{"compound": "Co", "space_group": "Fm-3m", "system": "Zr substituting for Co, 1 in 27", "method": "r²SCAN", "remark": "doubtful", "net spin moment of the cell [μB]": 44.78}
{"compound": "orthorhombic Cr₃GeC", "space_group": "Cmcm", "system": "point defect Si_Ge, 1 of 6 replaced", "method": "PBEsol", "remark": "doubtful", "net spin moment of the cell [μB]": 5.239}
{"compound": "monoclinic NbMoS₃Se", "space_group": "Cm", "system": "point defect P_Se (next to 3 Mo), 1 of 6 replaced", "method": "rVV10", "remark": "doubtful: two programs disagree under rVV10", "net spin moment of the cell [μB]": 1.094}
{"compound": "monoclinic Ag₂In₂GeO₆", "space_group": "C2/m", "system": "neutral point defect V_In, 33 atoms/cell", "method": "LDA", "remark": "doubtful", "net spin moment of the cell [μB]": 0.000, "largest spin moment on one atom [μB]": 0.000}
{"compound": "orthorhombic alumina", "space_group": "Pbcn", "system": "point defect Zr_Al, 1 of 16 replaced", "method": "PBEsol", "remark": "doubtful: the cell isn't fully relaxed", "net spin moment of the cell [μB]": 0.995, "largest spin moment on one atom [μB]": 0.433}
{"compound": "orthorhombic MgLaNO", "space_group": "Pmc2₁", "system": "neutral point defect V_N, 32 atoms/cell", "method": "BLYP", "net spin moment of the cell [μB]": 0.999, "largest spin moment on one atom [μB]": 0.067}
{"compound": "tetragonal Sn₂TiO₄", "space_group": "P4₂/mbc", "system": "point defect Ni_Sn, 1 of 8 replaced", "method": "r2SCAN+rVV10", "net spin moment of the cell [μB]": 2, "largest spin moment on one atom [μB]": 1.586}
{"compound": "triclinic MnI₄", "space_group": "P1̄", "system": "neutral point defect Mnᵢ, 30 atoms/cell", "method": "rVV10", "net spin moment of the cell [μB]": 25, "largest spin moment on one atom [μB]": 4.053}
{"compound": "trigonal Ba₃NiSb₂O₉", "space_group": "P3̄m1", "system": "point defect Bi_Sb, 1 of 4 replaced", "method": "SOGGA11", "net spin moment of the cell [μB]": 2, "largest spin moment on one atom [μB]": 1.595}
{"compound": "cubic Ba₂ZrPdO₆", "space_group": "Fm3̄m", "system": "neutral point defect V_Zr, 40 atoms/cell", "method": "N12", "net spin moment of the cell [μB]": 3.998, "largest spin moment on one atom [μB]": 0.418}
{"compound": "D019 Ni₃In", "system": "vanadium substituting for In, 1 of 6 replaced", "method": "PBEsol", "net spin moment of the cell [μB]": 0.000, "largest spin moment on one atom [μB]": 0.000}
{"compound": "Cu2B2SSe3", "space_group": "C2", "system": "As substituting for S, 1 in 4", "method": "r2SCAN+D4", "remark": "doubtful: the moment doesn't fit the electron count, so bands are partly filled on this k-mesh", "net spin moment of the cell [μB]": 0.889, "largest spin moment on one atom [μB]": 0.130}